Task: estimate the r2SCAN result for La2Ag3Zn2 in Cmcm.
Answer: plasma frequency 2.92 eV, rms Fermi velocity 3.23 ×10⁵ m/s, resistivity times mean free path 20.3 ×10⁻¹⁶ Ω m², lowest plasma frequency 2.31 eV, highest plasma frequency 3.53 eV and resistivity times mean free path along best axis 14.8 ×10⁻¹⁶ Ω m²

Q: What does r2SCAN give for Cu7Ni4Rh in P-1, No. 2?
A: The mean Bader basin volume (Ni) is 11.2 Å³, the mean Bader basin volume (Rh) is 15.0 Å³ and the mean Bader basin volume (Cu) is 10.9 Å³.

Task: estimate the HSE06 result for Rb2NaAgBr4 in Imma.
Answer: computed band gap 3.95 eV

Q: What does r2SCAN give for Mg13Mn in C2/m?
A: The field gradient Vzz (Mn) is 1.13 ×10²¹ V/m², the field gradient's asymmetry (Mn) is 0.91, the quadrupole coupling size (Mn) is 9.05 MHz and the highest NQR line (Mn) is 2.43 MHz.

Task: estimate the r2SCAN+rVV10 shifted to the HSE06 gap result for C12H8ClNO5S in P-1.
Answer: onset of direct absorption at 1 per μm 3.31 eV, computed onset above band gap 0.08 eV, onset of direct absorption at 10 per μm 4.37 eV, direct absorption at 589 nm 0.00 per μm and efficiency of an ideal solar cell 0.5 μm thick by direct absorption 1.7 %

Task: estimate the r2SCAN result for GdLa2N6V2 in I4/mmm, No. 139.
Answer: volume 13.3 Å³/atom

Q: What does r2SCAN+rVV10 give for AmCl8K2 in C2/m, No. 12?
A: The magnetisation is 0.17 T.

Q: What does r2SCAN+U+rVV10 give for Cl8MnRb3Tl3 in R-3m, No. 166?
A: The electron density of states mass is 2.2 m_e, the effective density of conduction states at 300 K is 8e+19 per cm³, the distance to the next conduction band of its spin is 0.20 eV, the distance to the conduction bottom of the other spin is 0.03 eV, the hole mass is 12 m_e and the hole density of states mass is 9.4 m_e.

Task: estimate the r2SCAN+rVV10 result for Ag4BrCl2I in I-4, No. 82.
Answer: formation energy -0.44 eV/atom

Task: estimate the r2SCAN result for Au10BaIn2 in Fmmm, No. 69.
Answer: formation energy -0.25 eV/atom

Q: What does r2SCAN give for BaIn5Pd3 in Cmcm, No. 63?
A: The mean Bader basin volume (Ba) is 30.2 Å³, the mean Bader basin volume (Pd) is 24.5 Å³ and the mean Bader basin volume (In) is 22.5 Å³.

Q: What does HSE06 give for AlF6GaV in P312, No. 149?
A: The computed band gap is 3.63 eV.

Task: estimate the r2SCAN result for CeCo2GeN in Cmcm, No. 63.
Answer: volume 13.8 Å³/atom

Task: estimate the r2SCAN result for Ca2In3Ir2 in C2/m, No. 12.
Answer: width of hyperbolic range 0.00 eV and mean interband ε2 from 800 to 2500 nm 30

Q: What does r2SCAN give for Sc2ZrNiCu2In3 in Amm2?
A: The nearest neighbours (Ni–In) is 2.61 Å, the nearest neighbours (Cu–In) is 2.71 Å, the nearest neighbours (Sc–Cu) is 2.85 Å and the nearest neighbours (Zr–Cu) is 2.85 Å.

Task: estimate the r2SCAN result for LaTmO3 in Pnma.
Answer: bulk modulus 156 GPa

Task: estimate the r2SCAN result for LiBaGaO3 in Cmcm.
Answer: hole mass (along c) 0.50 m_e and hole mass (along a) 2.0 m_e

Task: estimate the r2SCAN result for NPdSc3 in Pm-3m, No. 221.
Answer: interband ε2 (3 eV) 12 and interband ε2 (5 eV) 6.4

Task: estimate the r2SCAN+rVV10 result for F5P in P63/mmc, No. 194.
Answer: nearest neighbours (P–F) 1.54 Å

Q: What does r2SCAN give for Ag2O4S in Fd-3m, No. 227?
A: The field gradient Vzz (Ag) is 11.3 ×10²¹ V/m², the field gradient's asymmetry (Ag) is 0.00, the field gradient Vzz (S) is 0.00 ×10²¹ V/m², the field gradient Vzz (O) is 15.1 ×10²¹ V/m², the field gradient's asymmetry (O) is 0.00 and the quadrupole coupling size (O) is 9.33 MHz.

Task: estimate the r2SCAN result for In2Ir3Ti2 in R-3m, No. 166.
Answer: colour CIELAB (L*) 74, colour CIELAB (a*) 2, colour CIELAB (b*) -4 and colour CIELAB (C*) 4

Q: What does r2SCAN give for Ag2Au4CaSn in R-3m, No. 166?
A: The permittivity at 633 nm (ε1) is -17 and the permittivity at 633 nm (ε2) is 22.

Q: What does r2SCAN+U+rVV10 give for K2Mo2O5(C2O4)2·2H2O in P21/c, No. 14?
A: The electron effective mass is 24.00 m_e.

Q: What does r2SCAN+U give for CaMn2O4Sb in C2/c, No. 15?
A: The shear modulus is 41.9 GPa, the Young's modulus is 112 GPa, the Poisson ratio is 0.34, the density is 5.20 g/cm³, the hydrostatic bulk modulus is 109 GPa and the universal anisotropy index is 1.9.